Calculations on ScMoB2 (Amm2) with MACE-MPA-0 (machine-learned potential) yield a lowest optical phonon at the zone centre (negative if imaginary) of 201.1 cm⁻¹.

Calculations on LaAg3Zn2 (P6_3/mmc) with PET-OMAD-S (machine-learned potential) yield a lowest optical phonon at the zone centre (negative if imaginary) of 36.79 cm⁻¹.